DFT results

EAM (force field) predicts that cubic WPd7 (Fm-3m, no. 225) has a bulk modulus B_0 of 167 GPa.
r²SCAN predicts that trigonal TaMoW2Co8 (P3m1, no. 156) has a bulk modulus B_0 of 298 GPa.
WC gives cubic Li3Tl (Fm-3m, no. 225) a bulk modulus B_0 of 27 GPa.
MACE-MPA-0 (machine-learned potential) predicts that MnCr2Co3 (C2/m) has a bulk modulus B_0 of 180 GPa.
rev-vdW-DF2 gives tetragonal CH4N2Te (P4/nmm, no. 129) a bulk modulus B_0 of 18 GPa.
PET-OMat-S (machine-learned potential) gives monoclinic Ta3VMoC5 (Cm, no. 8) a bulk modulus B_0 of 308 GPa.
PBEsol predicts that PbSiGe2 (Pmm2) has a bulk modulus B_0 of 55 GPa.
PBEsol gives tetragonal BaPd2Si2 (P4/nmm, no. 129) a bulk modulus B_0 of 81 GPa.
PBEsol gives tetragonal NbZn2In (P4/mmm, no. 123) (in the NbZn2Al lattice) a bulk modulus B_0 of 199 GPa.
HSE06+D3 gives rhombohedral BaIn2O4 (R-3m, no. 166) (in the BaBi2O4 lattice) a bulk modulus B_0 of 28 GPa.
PBEsol predicts that tetragonal Hf4WMn5 (P4/mmm, no. 123) has a bulk modulus B_0 of 194 GPa.
r²SCAN gives cubic Ba3GeO (Pm-3m, no. 221) a bulk modulus B_0 of 42 GPa.